Computed values

| compound | system | theory | remark | n-type SBH modulation by the interfacial dopant, relative to the undoped contact [eV] |
|---|---|---|---|---|
| Be_In substitutional defect at the interface between TiN(001) and InP(001) | 0.72×10¹⁴ per cm² | r²SCAN | the Fermi level reaches a band edge; an idealized interface; this method failed its lab check on Si and Ge | 0.68 |